Calculated properties

wurtzite ZnS doped with 50% Mg on the cation sites, stress-free, one quasi-random Zn24Mg24S48 cell, single domain | r2SCAN+rVV10 (remark: not checked against measurements) | piezoelectric tensor component d33 6.5 pm/V | piezoelectric tensor component d31 -3.3 pm/V | piezoelectric tensor component d15 -7.9 pm/V | effective d33,f of a film clamped by its substrate, along c 3.83 pm/V
Ta- and N-doped o-Hf0.5Zr0.5O2 (Pca2₁), Ta on 12.5% of cation sites and N on 6.25% of anion sites, stress-free, one quasi-random Hf14Zr14Ta4O60N4 cell, single domain, axis 1 the long one and 3 along the polarization as counted from fluorite | HSE06 (remark: not checked against measurements) | piezoelectric tensor component d33 -0.9 pm/V | piezoelectric tensor component d31 -5.2 pm/V | piezoelectric tensor component d32 -2.0 pm/V | piezoelectric tensor component d15 -4.8 pm/V | piezoelectric tensor component d24 6.8 pm/V | effective d33,f of a film clamped by its substrate, along c -2.87 pm/V
polar orthorhombic (Pca21) Hf0.5Zr0.5O2 with La on 12.5% of the cation sites, Ti on 6.25% of the cation sites and compensating vacancies on 3.12% of the O sites, stress-free, one quasi-random Hf13Zr13La4Ti2O62 cell, single domain, axis 1 the long one and 3 along the polarization as counted from fluorite | HSE06 (remark: not checked against measurements; functionals disagree widely) | piezoelectric tensor component d33 -0.6 pm/V | effective d33,f of a film clamped by its substrate, along c -1.41 pm/V
Li/Ti co-substituted wurtzite GaN with cation-site fractions of 8.33% Li and 16.7% Ti, stress-free, one quasi-random Ga36Ti8Li4N48 cell, single domain | r2SCAN (remark: the same calculation in r2SCAN+rVV10 missed its lab check) | piezoelectric tensor component d33 4.5 pm/V | piezoelectric tensor component d31 -1.8 pm/V | piezoelectric tensor component d15 -2.2 pm/V | effective d33,f of a film clamped by its substrate, along c 3.28 pm/V
polar orthorhombic (Pca21) Hf0.5Zr0.5O2 with Pr on 18.8% of the cation sites and compensating vacancies on 4.69% of the O sites, stress-free, one quasi-random Hf13Zr13Pr6O61 cell, single domain, axis 1 the long one and 3 along the polarization as counted from fluorite | r2SCAN (remark: not checked against measurements; the polar phase is strongly distorted) | piezoelectric tensor component d33 -0.1 pm/V | piezoelectric tensor component d31 -0.1 pm/V | piezoelectric tensor component d32 -1.8 pm/V | piezoelectric tensor component d15 2.2 pm/V | piezoelectric tensor component d24 7.6 pm/V | effective d33,f of a film clamped by its substrate, along c -0.67 pm/V
cation-codoped polar orthorhombic ZrO2 containing Ge (6.25% of cation sites) and Ti (6.25% of cation sites), stress-free, one quasi-random Zr28Ge2Ti2O64 cell, single domain, axis 1 the long one and 3 along the polarization as counted from fluorite | HSE06 (remark: not checked against measurements; the polar phase is strongly distorted; uncertain, as one strain is very soft) | piezoelectric tensor component d33 -6.1 pm/V | piezoelectric tensor component d31 -15.4 pm/V | piezoelectric tensor component d32 2.4 pm/V | piezoelectric tensor component d15 -21.8 pm/V | piezoelectric tensor component d24 12.0 pm/V
indium-doped wurtzite ZnO (8.33% of the cation sites) with 4.17% compensating cation vacancies, stress-free, one quasi-random Zn42In4O48 cell, single domain | HSE06 (remark: the same calculation in r2SCAN+rVV10 missed its lab check) | piezoelectric tensor component d33 23.8 pm/V | piezoelectric tensor component d31 -8.7 pm/V | piezoelectric tensor component d15 -9.4 pm/V | effective d33,f of a film clamped by its substrate, along c 13.51 pm/V
wurtzite ZnS doped with 4.17% Ca on the cation sites, stress-free, one quasi-random Zn46Ca2S48 cell, single domain | LDA (remark: not checked against measurements) | piezoelectric tensor component d33 3.9 pm/V | piezoelectric tensor component d31 -2.1 pm/V | piezoelectric tensor component d15 -4.7 pm/V | effective d33,f of a film clamped by its substrate, along c 2.24 pm/V
cation-codoped polar orthorhombic ZrO2 containing La (3.12% of cation sites) and V (3.12% of cation sites), stress-free, one quasi-random Zr30LaVO64 cell, single domain, axis 1 the long one and 3 along the polarization as counted from fluorite | PBEsol (remark: not checked against measurements) | piezoelectric tensor component d33 -2.9 pm/V | piezoelectric tensor component d31 -5.9 pm/V | piezoelectric tensor component d32 -2.9 pm/V | piezoelectric tensor component d15 -6.1 pm/V | piezoelectric tensor component d24 11.4 pm/V | effective d33,f of a film clamped by its substrate, along c -5.45 pm/V
polar o-Hf0.25Zr0.75O2 with 3.12% of the cations replaced by Mg and 1.56% of the O sites left vacant as compensation, stress-free, one quasi-random Zr24Hf7MgO63 cell, single domain, axis 1 the long one and 3 along the polarization as counted from fluorite | HSE06 (remark: not checked against measurements) | piezoelectric tensor component d33 -1.3 pm/V | piezoelectric tensor component d31 -4.2 pm/V | piezoelectric tensor component d32 -2.4 pm/V | piezoelectric tensor component d15 -4.1 pm/V | piezoelectric tensor component d24 7.0 pm/V | effective d33,f of a film clamped by its substrate, along c -3.13 pm/V
cation-codoped polar orthorhombic HfO2 containing Sr (6.25% of cation sites) and Mo (6.25% of cation sites), stress-free, one quasi-random Hf28Sr2Mo2O64 cell, single domain, axis 1 the long one and 3 along the polarization as counted from fluorite | r2SCAN (remark: not checked against measurements; uncertain, as one strain is very soft) | piezoelectric tensor component d33 -2.5 pm/V | piezoelectric tensor component d31 -11.2 pm/V | piezoelectric tensor component d32 -1.8 pm/V | piezoelectric tensor component d15 -5.9 pm/V | piezoelectric tensor component d24 7.9 pm/V
wurtzite ZnS doped with 4.17% Mg on the cation sites, stress-free, one quasi-random Zn46Mg2S48 cell, single domain | r2SCAN (remark: not checked against measurements) | piezoelectric tensor component d33 2.0 pm/V | piezoelectric tensor component d31 -1.3 pm/V | piezoelectric tensor component d15 -3.9 pm/V | effective d33,f of a film clamped by its substrate, along c 1.24 pm/V
ZrO2 in the polar orthorhombic Pca2_1 structure with Y replacing 12.5% and Si replacing 6.25% of the cations, charge-balanced by vacancies on 3.12% of the O sites, stress-free, one quasi-random Zr26Y4Si2O62 cell, single domain, axis 1 the long one and 3 along the polarization as counted from fluorite | PBEsol (remark: not checked against measurements) | piezoelectric tensor component d33 -2.5 pm/V | piezoelectric tensor component d31 5.2 pm/V | piezoelectric tensor component d32 -3.2 pm/V | piezoelectric tensor component d15 3.3 pm/V | piezoelectric tensor component d24 18.7 pm/V | effective d33,f of a film clamped by its substrate, along c -1.95 pm/V
polar o-Hf0.75Zr0.25O2 with 6.25% of the cations replaced by Ca and 3.12% of the O sites left vacant as compensation, stress-free, one quasi-random Hf23Zr7Ca2O62 cell, single domain, axis 1 the long one and 3 along the polarization as counted from fluorite | r2SCAN (remark: not checked against measurements) | piezoelectric tensor component d33 -1.3 pm/V | piezoelectric tensor component d31 -2.1 pm/V | piezoelectric tensor component d32 -2.7 pm/V | piezoelectric tensor component d15 -2.8 pm/V | piezoelectric tensor component d24 6.4 pm/V | effective d33,f of a film clamped by its substrate, along c -2.78 pm/V
cation-codoped polar orthorhombic ZrO2 containing Sr (6.25% of cation sites) and Nb (12.5% of cation sites), stress-free, one quasi-random Zr26Nb4Sr2O64 cell, single domain, axis 1 the long one and 3 along the polarization as counted from fluorite | r2SCAN (remark: not checked against measurements) | piezoelectric tensor component d33 -0.5 pm/V | piezoelectric tensor component d31 -9.2 pm/V | piezoelectric tensor component d32 -4.8 pm/V | piezoelectric tensor component d15 -4.3 pm/V | piezoelectric tensor component d24 14.9 pm/V | effective d33,f of a film clamped by its substrate, along c -4.04 pm/V
polar orthorhombic (Pca21) HfO2 with Na on 6.25% of the cation sites and compensating vacancies on 4.69% of the O sites, stress-free, one quasi-random Hf30Na2O61 cell, single domain, axis 1 the long one and 3 along the polarization as counted from fluorite | HSE06 (remark: not checked against measurements; the polar phase is strongly distorted; functionals disagree widely) | piezoelectric tensor component d33 0.6 pm/V | effective d33,f of a film clamped by its substrate, along c 0.13 pm/V
wurtzite ZnS with Mg on 25% of the cation sites, stress-free, one quasi-random Zn36Mg12S48 cell, single domain | LDA (remark: not checked against measurements) | piezoelectric tensor component d33 4.2 pm/V | piezoelectric tensor component d31 -2.3 pm/V | piezoelectric tensor component d15 -5.9 pm/V | effective d33,f of a film clamped by its substrate, along c 2.47 pm/V
polar orthorhombic (Pca21) Hf0.5Zr0.5O2 with Y on 12.5% of the cation sites and F on 6.25% of the anion sites, stress-free, one quasi-random Hf14Zr14Y4O60F4 cell, single domain, axis 1 the long one and 3 along the polarization as counted from fluorite | HSE06 (remark: not checked against measurements) | piezoelectric tensor component d33 -1.5 pm/V | piezoelectric tensor component d31 -4.1 pm/V | piezoelectric tensor component d32 -1.6 pm/V | piezoelectric tensor component d15 -3.8 pm/V | piezoelectric tensor component d24 6.1 pm/V | effective d33,f of a film clamped by its substrate, along c -3.10 pm/V
wurtzite Zn0.67Mg0.33O with Ca on 16.7% of the cation sites, stress-free, one quasi-random Zn24Mg16Ca8O48 cell, single domain | HSE06 (remark: the same calculation in r2SCAN+rVV10 missed its lab check) | piezoelectric tensor component d33 26.0 pm/V | piezoelectric tensor component d31 -10.7 pm/V | piezoelectric tensor component d15 -8.6 pm/V | effective d33,f of a film clamped by its substrate, along c 11.51 pm/V